First-principles data

DFT (PBE) gives YAuSi (P63/mmc) a degree of current spin polarization (negative when minority-spin dominated) of 0.0 %. r2SCAN, of the electrons alone, at long wavelengths predicts that F6LiRb2Y (Fm-3m, cubic) has a refractive index n of 1.472 and a birefringence magnitude of 0.000. HSE06 hybrid DFT predicts that Ca$_{3}$Se$_{4}$Sn (Pm-3m, no. 221) has a calculated minimum direct band gap of 0.32 eV. r2SCAN meta-GGA predicts that Sr2Mn2CuAs3 (P63/mmc) has a largest principal effective mass of holes of 1.71 m0, an energy separation between the highest and second-highest valence bands at the VBM k-point of 0.00 eV, a smallest splitting between the lowest and next conduction bands near the conduction band minimum of 0.00 eV, a minimum splitting between the top two valence bands near the VBM of 0.00 eV, an abs(E$_{c}$↑ − E$_{c}$↓) of 0.00 eV and a magnitude of the exchange splitting of the valence band edge of 0.00 eV. r2SCAN meta-GGA gives Li$_{2}$Sb (Pmmn, no. 59) a net magnetic moment μ of 0.0 μ_B/atom. r2SCAN+D4 predicts that β-ClHfN has a V/N of 17 Å³/atom. r2SCAN meta-GGA gives AlMg$_{2}$Rh (F-43m, no. 216) a mass density of 4.69 g/cm^3, an energy relative to the most stable decomposition products of 160 meV atom⁻¹, a cohesive energy of 3.54 eV per atom and an electronic DOS g(E$_{F}$) of 0.38 per eV per atom. r2SCAN meta-GGA predicts that AsIMg$_{2}$ (R-3m, no. 166) has a hole density-of-states effective mass of 3.113 m0 and an energy separation between the highest and second-highest valence bands at the VBM k-point of 0.00 eV.